rev-vdW-DF2 predicts that MgV2O2F8 in C2/m (+2% biaxial strain in the (001) plane) (remark: doubtful) has a harmonic average of the effective mass of holes over crystal directions of 9.275 m_e.
DFT (PBEsol) gives Ba2MgBi2 in Cmc2_1 (-2.4% uniaxial strain along [010], other dimensions held) a harmonic average of the effective mass of holes over crystal directions of 0.221 m_e, a strain energy per atom of 3.660 meV per atom and a uniaxial stress σ (positive in tension) of -1.178 GPa.
DFT-LDA gives chrysene (C18H12) (at 0.5 GPa) a harmonic average of the effective mass of holes over crystal directions of 1.895 m_e.
r2SCAN meta-GGA gives ZrSi2GeO8 in Cm a harmonic average of the effective mass of holes over crystal directions of 2.545 m_e.
DFT (PBEsol) gives Ca3Ga2O6 in R-3c (remark: doubtful) a harmonic average of the effective mass of holes over crystal directions of 4.072 m_e.
HISS gives CsHS in P2_1/m (remark: doubtful) a harmonic average of the effective mass of holes over crystal directions of 1.360 m_e.
DFT (PBEsol) gives Fr2AsOF5 in I4mm (remark: doubtful: the cell isn't fully relaxed) a harmonic average of the effective mass of holes over crystal directions of 2.518 m_e.
r2SCAN meta-GGA predicts that AgPbSeF in P4/nmm (+2% biaxial strain in the (001) plane, other dimensions held) has a harmonic average of the effective mass of holes over crystal directions of 0.686 m_e, a strain energy per atom of 6.576 meV per atom and a half-trace of the in-plane stress tensor (compression negative) of 2.729 GPa.
WC gives ZrSiC2 in P6_3mc a harmonic average of the effective mass of holes over crystal directions of 0.747 m_e.
HSE06 hybrid DFT predicts that MgZn2Cl6 in C2/m (-0.75% biaxial strain in the (001) plane) (remark: doubtful) has a harmonic average of the effective mass of holes over crystal directions of 1.068 m_e.
rVV10 predicts that C6H6IP in P2_1/m (-2.4% uniaxial strain along [010], other dimensions held) has a harmonic average of the effective mass of holes over crystal directions of 2.606 m_e, a strain energy per atom of 0.465 meV per atom and a uniaxial stress σ (positive in tension) of -0.488 GPa.
SG4 gives C6H4Br2S in P2_1/c a harmonic average of the effective mass of holes over crystal directions of 2.575 m_e.
r2SCAN meta-GGA gives ZnTiN2 in P3m1 a harmonic average of the effective mass of holes over crystal directions of 0.425 m_e.
r2SCAN meta-GGA gives RbKCu2C4 in P-4m2 (at 6 GPa) a harmonic average of the effective mass of holes over crystal directions of 2.675 m_e.
r2SCAN meta-GGA predicts that LaZnNb2O7Cl in P4/mmm (remark: doubtful) has a harmonic average of the effective mass of holes over crystal directions of 1.530 m_e.
DFT (PBEsol) predicts that paratellurite (TeO2) (+2% biaxial strain in the (001) plane) has a harmonic average of the effective mass of holes over crystal directions of 2.175 m_e, a median optical excitation energy of 5.457 eV, a strain energy per atom of 2.613 meV per atom and a half-trace of the in-plane stress tensor (compression negative) of 1.671 GPa.
HSE06 hybrid DFT gives P3Cl14Br in I4/m (-2% uniaxial strain along [110]) (remark: doubtful) a harmonic average of the effective mass of holes over crystal directions of 5.596 m_e.
DFT (PBEsol) gives Sr2Hf2ZrO8 in C2/m a harmonic average of the effective mass of holes over crystal directions of 2.395 m_e.
DFT-LDA gives C10H4O2Se4 in P-1 (on the lattice of C10H4O2S4) a harmonic average of the effective mass of holes over crystal directions of 2.151 m_e.
mBJ gives NaCaHfNbO6 in F-43m (remark: doubtful) a harmonic average of the effective mass of holes over crystal directions of 1.820 m_e.
r2SCAN meta-GGA gives LiCa2AgCl6 in R3 (+2% biaxial strain in the (0001) plane) (remark: doubtful) a harmonic average of the effective mass of holes over crystal directions of 3.730 m_e.
SOGGA11 gives Lu2InGa2N5 in I4mm a harmonic average of the effective mass of holes over crystal directions of 0.388 m_e and a median optical excitation energy of 5.408 eV.
DFT (PBEsol) gives YSc2In2N5 in R3m (+1% uniaxial strain along [0001]) a harmonic average of the effective mass of holes over crystal directions of 0.412 m_e, a strain energy per atom of 1.167 meV per atom and a uniaxial stress σ (positive in tension) of 3.220 GPa.
DFT (PBEsol) gives AsInS2 in R3m (remark: doubtful) a harmonic average of the effective mass of holes over crystal directions of 0.685 m_e.
DFT (PBEsol) predicts that Cs2HgSe2 in C2/m (+2.4% biaxial strain in the (001) plane, other dimensions held) has a harmonic average of the effective mass of holes over crystal directions of 1.075 m_e, a strain energy per atom of 3.940 meV per atom and a half-trace of the in-plane stress tensor (compression negative) of 0.674 GPa.
HLE17 predicts that MgHgZn2S4 in I-42m has a harmonic average of the effective mass of holes over crystal directions of 0.594 m_e.
DFT (PBEsol) predicts that Bi2Ge2O7 in Fd-3m (remark: doubtful) has a harmonic average of the effective mass of holes over crystal directions of 2.676 m_e.
r2SCAN meta-GGA gives Mg2CdZnTe4 in I-42m a harmonic average of the effective mass of holes over crystal directions of 0.346 m_e and a relative energy E_rel (reference: P-4m2 ordering) of -3.409 meV per atom.
rVV10 gives C2Cl3N in P2_1/c (at 1.5 GPa) a harmonic average of the effective mass of holes over crystal directions of 2.555 m_e.
DFT-LDA predicts that NaAg2InCl6 in R3 (remark: doubtful) has a harmonic average of the effective mass of holes over crystal directions of 2.163 m_e.
rVV10 gives C12H16CdN2S8 in C2/m (+1.6% biaxial strain in the (010) plane) (remark: doubtful) a harmonic average of the effective mass of holes over crystal directions of 2.307 m_e.
DFT-LDA predicts that GeBi2Te4 in R-3m (+2% biaxial strain in the (10-10) plane, other dimensions held) (remark: doubtful) has a harmonic average of the effective mass of holes over crystal directions of 0.304 m_e.